At the HSE06 on r2SCAN geometries level, an In atom (with a share of the trapped electrons; neighbours O at 2.10, 2.13 and 2.25 Å; nearest metal In at 3.03 Å; 3.24 Å from the defect) at an O vacancy holding one H (charge -1; as H on metal; the missing O was bonded to 2 Ga and 2 Zn; nearest metals Ga at 1.8 Å, Zn at 2.5 Å, Ga at 2.9 Å, In at 3.3 Å and Zn at 3.5 Å) in amorphous InGaZnO4 with a low mass density of 5.24 g cm⁻³ (remark: such values missed their lab check, which had only other elements; a learned potential made the glass; it may ionize in a larger cell; metals trap two of the electrons, and in HSE06 such forms are almost never as stable as charge +1; includes a lasting rearrangement of the glass) shows a ¹¹⁵In C_Q of 288 MHz and a quadrupolar asymmetry parameter ηQ of 0.84.
At the rev-vdW-DF2 level, the band of the scissor of NH2 bonded to Hf and Si (the lower in wavenumber of 2 such; 2 modes per cell) at the reacting site after the step N-H* + Hf(OMe)4 → N-Hf(OMe)3* + MeOH on (0001) face of beta-Si3N4 carrying 6.0 NH2 sites and 6.0 NH sites per nm² (supercell cross-section 1.5 nm²) (remark: such values missed their lab check in r2SCAN+rVV10; the product may have lower forms) shows a mean harmonic wavenumber weighted by IR intensity of 1502 cm⁻¹.
At the scalar-relativistic MP2 level, a free pair of neutral hydrogen and krypton atoms (head-on impact, CM-frame energies, lowest electronic state obtained) (remark: not checked against measurements) shows a closest-approach distance at 1000 eV of 0.1728 angstrom and a closest-approach distance at 3000 eV of 0.0903 angstrom.
At the HSE06 ΔSCF level, an O atom (bonded to 2 Si at 1.59 to 1.63 Å with an angle of 132°; 4.3 Å from the defect's centre; 0.9 Å into the amorphous SiO2 from the interface) at an O vacancy (charge -1; spin moment 1 μB; 2.7 Å into the amorphous SiO2 from the interface) in a stack of Si3N4 capped with SiO2 (remark: atoms' shifts narrowly missed their lab check; one small model of the interface; the mean of any spin-split line) shows an O 1s CLS vs. mean BE inside defect-free a-SiO2 of -1.16 eV.
According to transition-state theory on rev-vdW-DF2//r2SCAN+rVV10, tetrakis(dimethylamido)zirconium adsorbed on a full inhibitor layer of butanethiol (bound by BuSH → C4H9S* + ½ H2; 6.1 per nm²), less one molecule per cell, on bare Cu(111) surface (1.48 nm² slab cell, gas phase at 10 Pa) (remark: not checked against measurements; with estimated vibrations) has a log10 θeq of the intact molecule at 250 °C, neglecting reactions of -10.8.
According to HSE06 ΔSCF on r2SCAN geometries, Mg on Si's site next to P on Si's site in α-quartz SiO2 (space group P3221) (charge -1, atom: Mg with 4 O at 1.86 to 1.97 Å, part of the defect) (remark: such values missed their lab check, which had only other elements; the frozen core may make Mg's shifts 10 to 20% too large) has a Mg 2p core-level shift with respect to Mg_Si in the -2 charge state of 1.30 eV.
According to RPBE on rescaled r2SCAN geometries, a freestanding 1.41 nm (10-10) film of Ru (space group P63/mmc) (slab of 12 atomic layers cleaved to leave Ru 0.78 Å above the underlying plane on each face) (remark: not checked against measurements) has an E − E_bulk per atom at 0 K of 0.337 eV per atom and an excess energy per unit nominal surface area at 0 K of 2.75 J/m2.
At the r2SCAN-D4//ωB97X-D3(BJ) level, a reaction intermediate for the protolytic cleavage MoO2I2 + N2H4 → MoO2(NH2NH)I + HI (gas phase) (singlet PES, new Mo–N bond alongside the initial H–N bond, without any other reacting bonds) (remark: not checked against measurements) shows an enthalpy relative to the separated reactants at 298 K of -13.2 kJ mol⁻¹.
At the HSE06 on r2SCAN geometries level, an In atom (bonded to 6 O; 3.54 Å from the defect) at an O vacancy (charge +2; the missing O was bonded to 2 In, 1 Ga and 1 Zn; nearest metals Ga at 1.7 Å, Zn at 2.1 Å, In at 2.4 Å, In at 2.5 Å and In at 3.5 Å) in amorphous mixed oxide of indium, gallium and zinc in the atomic proportions 2:3:1 (remark: such values missed their lab check, which had only other elements; a learned potential made the glass; includes a lasting rearrangement of the glass) shows a ¹¹⁵In C_Q of -124 MHz.
At the r²SCAN level, C impurity at the Σ9 (221)[1-10] symmetric tilt grain boundary in body-centered cubic Mo (energetically preferred interstitial position, 0.89 nm² of boundary area per solute atom) (remark: this method missed its lab check) shows a solute binding energy relative to an interstitial site in bulk Mo, negative if bound of -2.23 eV.
At the HISS level, interstitial Co in monoclinic HfO2 (space group P21/c) (net spin 2 μB at charge +1 and 1 μB at charge 0, in a metastable form at charge 0) (remark: such barriers missed their lab check, and real ones can be far lower) shows a classical electron-capture energy barrier from the crossing of the configuration-coordinate curves, initial charge +1 of 0.00 eV and a Marcus electron-capture barrier, q = +1 of 0.00 eV.
According to ωB97M-V//ωB97X-D3(BJ), the fragmentation of gaseous POI2⁺ to PI2⁺ and a neutral O atom (remark: not checked against measurements) has an E_diss at 0 K of 4.75 eV.
According to rev-vdW-DF2, the elementary step SiFI2* + * → SiI2* + F* on C54-TiSi2(111) with Si termination (remark: this method missed its lab check) has an activation energy (Ea) relative to the adsorbed reactant state of 0.53 eV.
According to RPBE on r2SCAN geometries, shear displacement of 1/2[1-11] across the (110) slip plane in CoAl (space group Pm-3m) (stretched by 3% perpendicular to the plane, with the work term for that constant stress included) (remark: not checked against measurements) has a γ_usf, relaxed parallel as well as perpendicular to the slip plane of 904 mJ/m².
At the optB88-vdW//rev-vdW-DF2 level, the reaction of adsorbed hfac with adsorbed NH3 to give adsorbed Hhfac and adsorbed NH2 on Rh(211) (Hhfac: hexafluoroacetylacetone (enol), hfac: hexafluoroacetylacetonate) (remark: not checked against measurements) shows a ΔE_rxn (species adsorbed separately) of -0.20 eV.
According to HSE06 ΔSCF on r2SCAN geometries, an O atom (neighbours Zn at 2.00 Å (which has 3 O), Zn at 2.02 Å (5 O), In at 2.06 Å (5 O), In at 2.14 Å (5 O); 2.75 Å from the defect) at an O vacancy holding one H (charge +1; as H on metal; the missing O was bonded to 3 In and 1 Zn; nearest metals Zn at 1.9 Å, In at 2.2 Å, In at 2.6 Å, In at 2.7 Å and Zn at 2.7 Å) in amorphous In-Zn-O with In:Zn = 1:1 (remark: not checked against measurements; a learned potential made the glass; without the cell's charged background, about 0.2 eV higher per unit of positive charge) has a core-electron binding energy shift ΔCEBE of O 1s from the O mean in the defect-free film of 0.31 eV.
At the HSE level, a Ca substitutional on Ta in B-Ta2O5 (remark: a further charge may be stable) shows a highest thermodynamically stable charge state of 0.00 e and a lowest value of q among the stable charge states of -3 e.
According to HSE06-D3(BJ)//r2SCAN+rVV10, the ligand transfer F* + AlCl3 → Cl* + AlFCl2, which hands Cl to a top Zr atom (originally bonded to 5 F and 3 O) on fluorinated (-111) facet of m-ZrO2 carrying 18.0 F per square nanometre (1.33 nm^2 surface supercell) (remark: not checked against measurements; the starting site has a lower form; the surface is metastable, as it has a lower form) has an E_ads before reaction (negative = bound) of -1.56 eV, an E_rxn, isolated reactants to isolated products of 0.12 eV, a reaction energy before product desorption, relative to the separated reactants of -0.79 eV and a desorption energy (E_des) of the gas-phase product of 0.91 eV.
According to r2SCAN+rVV10, the reaction C2H5* → H* + C2H4(g) (β-hydride elimination; the group's β H atom goes to the Si atom that bore the alkyl) at two neighbouring top atoms (Si-C2H5 and Si-H) on otherwise H-covered 4H-SiC(0001) (0.98 nm² cell) has a zero-point correction to the activation barrier of -0.14 eV and a ΔZPE of reaction (to separated products) of -0.18 eV.
At the r2SCAN ΔSCF level, an O atom (neighbours Ga at 1.84 Å (which has 5 O), Zn at 1.96 Å (4 O), In at 2.10 Å (5 O); 2.51 Å from the defect) at an O vacancy holding one H (charge -1; as H on metal; the missing O was bonded to 3 Ga; nearest metals In at 1.6 Å, Zn at 1.7 Å, In at 2.6 Å, Ga at 2.7 Å and Zn at 3.9 Å) in amorphous In-Ga-Zn oxide (In:Ga:Zn = 1:2:1) (remark: not checked against measurements; a learned potential made the glass; metals trap two of the electrons, and in HSE06 such forms are almost never as stable as charge +1; without the cell's charged background, about 0.2 eV higher per unit of positive charge) shows a core-electron binding energy shift ΔCEBE of O 1s from the O mean in the defect-free film of -0.17 eV.
At the PBEsol ΔSCF on HSE06 geometries level, a Si atom (bonded to 3 N at 1.73 to 2.10 Å and 1 Ga at 2.52 Å; 2.5 Å from the defect's centre; 1.7 Å into the amorphous Si3N4 from the interface at the Ga face (0001) of GaN) at a Ga dangling bond (backed by three N) (charge -1; 0.5 Å into the GaN from the interface at the Ga face (0001) of GaN) in a stack of Si3N4 on polar GaN surfaces (remark: atoms' shifts narrowly missed their lab check; one small model of the interface; the defect has rebonded away from its first site; the frozen core made Si's shifts 12% too large in test molecules) shows a ΔBE (Si 2p, same atom, with defect minus without) of -1.31 eV, an initial-state Si 2p binding energy shift relative to the same atom in the defect-free structure of -0.98 eV and a Si 2p ΔBE, final-state part (with defect minus without, same atom) of -0.33 eV.
At the ωB97M-V//r2SCAN+rVV10 level, the reaction Zn* + Hacac(g) → Zn(acac)* + H* (on O) at a top Zn atom (originally bonded to 3 O) on clean wurtzite ZnO(10-10) surface (1.34 nm^2 surface supercell) (remark: not checked against measurements) shows a reaction energy of ligand uptake of -2.51 eV.
At the PBE0-D3(BJ) level, the gas-phase reaction ZrCp2Et2 → ZrCp2Et + Et (remark: not checked against measurements) shows a bond dissociation energy at 298 K (as an enthalpy) of 208.1 kJ mol⁻¹ and a ΔS_rxn at 298 K and 1 bar of 199 J/(mol K).
According to ωB97X-D3(BJ), the gas-phase silylation SiBr4 + Si2H6 → SiH3SiBr3 + SiH3Br has a Si-Si distance (new bond in the first product) of 2.31 Å, a Si-Si Mayer bond order (new bond in the first product) of 0.94, a q_Hirshfeld(Si) at the reaction site in the first product of 0.19 e, a d(Si–Br) of the new bond in the second product of 2.21 angstrom, a Mayer's bond order for the new silicon-bromine bond in the second-listed product of 1.13 and a q_Hirshfeld(Si) in product 2 of 0.31 e.